{"formula": "bond scission of adsorbed Ta(CH3)Br4 that gives TaBr4* and CH3* on the Al-terminated (110) surface of Al3Ta", "xc": "rev-vdW-DF2", "Ta-C distance in the transition state (breaking bond) [Å]": 3.16, "magnitude of the transition state's imaginary frequency (rigid slab) [cm-1]": 52, "net Bader charge on the adsorbate in the transition state [e]": -2.27, "zero-point correction to the forward barrier [eV]": -0.02}